DFT results

| Compound | Space group | Case | Theory | Result |
|---|---|---|---|---|
| T′-phase La2CuO4 | - | silicon substituting for copper (SiCu), substituted fraction x = 1/5 | vdW-DF | density of states within about 0.4 eV of the Fermi energy 0.173 states/eV per atom |
| FeB4 | P6_3/mmc, hexagonal | gallium substituting for boron (GaB) (7-fold site), substituted fraction x = 1/32 | hybrid DFT (HSE06) | density of states within about 0.4 eV of the Fermi energy 0.086 states/eV per atom; spin polarization near the Fermi level 17.39 % |
| Pt3Al | Pm-3m | Sn substituting for Pt, 1 in 24 | optPBE-vdW | density of states within about 0.4 eV of the Fermi energy 0.447 states/eV per atom |
| Ni2Cu3Al2In3 | Cm, monoclinic | - | mBEEF | density of states within about 0.4 eV of the Fermi energy 0.309 states/eV per atom |